Simulation summary

- CaRh2GeP in I4mm, In substituting for Ge, 20% In: PBEsol density of states within about 0.4 eV of the Fermi level 0.458 states/eV per atom
- Sc5RhPd4 in P4/mmm, neutral Pd vacancy (8-fold site), 40-atom cell: PBEsol density of states within about 0.4 eV of the Fermi level 0.719 states/eV per atom
- MnPd12Sb3 in P4/mmm, neutral Pd vacancy (site 2 of 5), 32-atom cell: PBEsol density of states within about 0.4 eV of the Fermi level 0.475 states/eV per atom, spin polarisation near the Fermi level -2.19 %, net spin moment of the cell 9.646 μB, largest spin moment on one atom 4.075 μB
- Y15AuO24 in R-3: PBE0 calculated widest gap near the Fermi level 3.027 eV, calculated gap between filled and empty levels 3.027 eV, largest spin moment on one atom 0.926 μB